Within r²SCAN+U, LaCuZnFeO₆ in Pc is found to have a nearest-neighbour bond length d(Fe–O) of 1.80 Å, a nearest-neighbour bond length d(Cu–O) of 1.83 Å, a nearest-neighbour bond length d(Zn–O) of 1.99 Å and a nearest-neighbour bond length d(La–O) of 2.29 Å.
Within r²SCAN+rVV10, Cs₂MgBr₄ in I4/mmm is found to have a mean Bader effective charge QB of Cs of 0.85 e, a mean Bader effective charge QB of Mg of 1.72 e and a mean Bader effective charge QB of Br of -0.85 e.